Task: estimate the HSE06 result for SrTh(PO<sub>4</sub>)<sub>2</sub> [C2].
Answer: calculated energy band gap 7.02 eV

Task: estimate the HSE06 result for Ba3CaBi2O9 [P-3m1].
Answer: calculated energy band gap 1.38 eV

Q: What does HSE06 give for Bi<sub>3</sub>AsSe<sub>2</sub> [C2/c]?
A: The calculated energy band gap is 0.00 eV.

Q: What does r2SCAN give for Na<sub>4</sub>DyPu<sub>3</sub>S<sub>8</sub> [R-3m] (remark: 4f levels left out)?
A: The calculated energy band gap is 0.77 eV.

Q: What does r2SCAN give for Rb<sub>2</sub>PrGdO<sub>4</sub> [P-3m1] (remark: 4f levels left out)?
A: The calculated energy band gap is 3.80 eV.

Q: What does HSE06 give for Ca<sub>2</sub>H<sub>2</sub>Te [I4/mmm]?
A: The calculated energy band gap is 1.85 eV.

Q: What does HSE06 give for Sr14Nb6O29 [P1]?
A: The calculated energy band gap is 4.81 eV.

Q: What does HSE06 give for In<sub>2</sub>O(PO<sub>4</sub>) [P-1]?
A: The calculated energy band gap is 3.35 eV.

Q: What does HSE06 give for Cs2I5Ti [I4mm]?
A: The calculated energy band gap is 2.58 eV.

Task: estimate the HSE06 result for Ca<sub>3</sub>PbSe<sub>4</sub> [Cmmm].
Answer: calculated energy band gap 2.94 eV

Q: What does HSE06 give for AgCuZnGeTe<sub>4</sub> [I-4]?
A: The calculated energy band gap is 0.36 eV.

Task: estimate the r2SCAN result for Tm<sub>2</sub>RuB<sub>6</sub> [Pbam] (remark: 4f levels left out).
Answer: calculated energy band gap 0.00 eV

Q: What does HSE06 give for K<sub>2</sub>AgMnCl<sub>6</sub> [C2/m]?
A: The calculated energy band gap is 0.00 eV.

Q: What does HSE06 give for LiCd<sub>2</sub>InS<sub>4</sub> [I-42m]?
A: The calculated energy band gap is 2.71 eV.

Task: estimate the HSE06 result for MgSbF<sub>5</sub> [P2<sub>1</sub>/c].
Answer: calculated energy band gap 5.60 eV

Q: What does HSE06 give for C<sub>8</sub>H<sub>5</sub>ClN<sub>4</sub> [P-1]?
A: The calculated energy band gap is 3.89 eV.

Task: estimate the HSE06 result for FeNi<sub>2</sub>Zn [Pmmm].
Answer: calculated energy band gap 0.00 eV

Q: What does HSE06 give for antiperovskite Mg<sub>3</sub>BiN?
A: The calculated energy band gap is 1.26 eV.

Task: estimate the HSE06 result for NaCaCeF<sub>6</sub> [P3].
Answer: calculated energy band gap 4.83 eV

Q: What does r2SCAN give for KNdP<sub>4</sub>O<sub>12</sub> [P2<sub>1</sub>] (remark: 4f levels left out)?
A: The calculated energy band gap is 6.23 eV.

Q: What does HSE06 give for CsPdH<sub>3</sub> [P6<sub>3</sub>/mmc]?
A: The calculated energy band gap is 0.00 eV.

Q: What does GW (G0W0@r²SCAN) give for Ag<sub>2</sub>PdP<sub>2</sub>O<sub>7</sub> [C2/c]?
A: The calculated energy band gap is 3.68 eV.

Task: estimate the HSE06 result for Nb<sub>2</sub>Co<sub>2</sub>InSb [I-42d].
Answer: calculated energy band gap 0.95 eV

Q: What does HSE06 give for Ba<sub>7</sub>Ga<sub>4</sub>As<sub>9</sub> [Pmmn]?
A: The calculated energy band gap is 0.00 eV.

Q: What does r2SCAN give for Tl<sub>2</sub>UPuO<sub>6</sub> [Fm-3m]?
A: The calculated energy band gap is 0.99 eV.

Q: What does HSE06 give for CuMnP2S6 [C2]?
A: The calculated energy band gap is 1.04 eV.

Q: What does HSE06 give for CsK<sub>3</sub>In<sub>2</sub>Cl<sub>6</sub> [C2/m]?
A: The calculated energy band gap is 4.25 eV.

Q: What does HSE06 give for KLi6RuO6 [R-3m]?
A: The calculated energy band gap is 3.26 eV.

Task: estimate the HSE06 result for Ba<sub>2</sub>InPbP [P2<sub>1</sub>/m].
Answer: calculated energy band gap 0.18 eV

Task: estimate the HSE06 result for CeS3 [Cmcm].
Answer: calculated energy band gap 1.39 eV

Q: What does HSE06 give for KScSeS [R3m]?
A: The calculated energy band gap is 2.45 eV.

Task: estimate the HSE06 result for CsAgCuCl<sub>4</sub> [P2<sub>1</sub>/m].
Answer: calculated energy band gap 1.33 eV